Simulation summary

LDA gives a neutral vacancy on the Ge sublattice (next to 1 Si and 3 Sn) in ordered Sn0.25Si0.25Ge0.5 (space group P3m1) (32-atom supercell) a N(E) within ~0.4 eV of EF of 0.236 states/eV per atom.
HSE06+D3(BJ) gives neutral antisite Pt on the S sublattice (site 2 of 6) in Pt1 S6 Se2 Sn3 (space group P3m1) (36-atom supercell) a calculated largest spacing between adjacent energy levels near the Fermi level of 1.448 eV and a calculated HOMO-LUMO gap of 1.448 eV.
r2SCAN+D3(BJ)-ATM gives a (100)-oriented surface of Cs2VF4 (cesium vanadium fluoride) (space group I4/mmm) (10.6 Å thick film) (remark: not the ground state) an EA of 0.57 eV.
r²SCAN predicts that a (11-20)-oriented surface of RbNaPb2As2 (rubidium sodium lead arsenide) (space group P3m1) (8.5 Å thick film) has an EA of 3.02 eV.
GGA-PBEsol predicts that a (10-10)-oriented surface of Sc6IrAs2 (scandium iridium arsenide) (space group P-62m) (19.0 Å thick film) has an E_surf of 1.06 J/m².
GGA-PBEsol predicts that Ni3Al intermetallic (space group P63/mmc) has an E_f of -0.44 eV atom⁻¹. As measured, Ni3Al (L1_2, Pm-3m) has a formation enthalpy of -36.6 kcal/mol, or -0.397 eV/atom.
N12-SX predicts that Ba2OsH6 (barium osmium hydride) (space group Fm-3m) has a calculated E_gap of 3.15 eV.
PET-OMat-S (machine-learned potential) predicts that HfTiTa2Ge2 (space group I4mm) (remark: without LO-TO splitting) has a highest phonon wavenumber at q = 0 (without LO–TO splitting) of 237 cm⁻¹.